Calculated properties

- AgPbTeF [P4/nmm]: BEEF-vdW single-crystal elastic constant C13 34.75 GPa, single-crystal elastic constant C33 54.60 GPa, single-crystal elastic constant C44 16.34 GPa, Poisson's ratio ν_H in the Hill approximation 0.337, polycrystalline longitudinal elastic wave velocity v_l 2.900 km s⁻¹, transverse sound velocity v_t of the polycrystalline aggregate 1.438 km s⁻¹